According to WC, monoclinic InGaAl2N4 (space group Cm) has a formation energy of -1.02 eV/atom.
At the DFT-r2SCAN level, tetragonal AgLi2PS4 (space group I-42m) shows a formation energy of -0.83 eV/atom.
According to SCAN, Sr2ZnAgP2 (space group P-6m2) (remark: doubtful: it includes the strain energy of another functional's geometry) has a formation energy of -0.78 eV/atom.
According to DFT-HSE06, tetragonal Co3RuPd4Si4 (space group I-42m) has a formation energy of -0.56 eV/atom.
At the rev-vdW-DF2 level, trigonal In4N2PSb (space group P3m1) (remark: doubtful: it includes the strain energy of another functional's geometry) shows a formation energy of 0.17 eV/atom.
According to DFT-r2SCAN, tetragonal BaMgPt2Si (space group I-4m2) has a formation energy of -0.82 eV/atom.
According to SG4, Cs2Na3LiAs2 (space group Pm) has a formation energy of -0.34 eV/atom.
At the DFT-PBEsol level, triclinic Be2SnPbPAs3 (space group P1) shows a formation energy of -0.09 eV/atom.